{"compound": "W3Te2S4", "space_group": "P1", "method": "HSE", "remark": "doubtful: it includes the strain energy of another functional's geometry", "energy of formation [eV per atom]": -0.62}
{"compound": "Ta2NbS6", "space_group": "Cm", "method": "optPBE-vdW", "energy of formation [eV per atom]": -1.20}
{"compound": "SrAs2SeS3", "space_group": "P1", "method": "MS-PBEl", "energy of formation [eV per atom]": -0.68}
{"compound": "TaPd6In", "space_group": "P4/mmm", "method": "PET-OMat-S (machine-learned potential)", "energy of formation [eV per atom]": -0.53}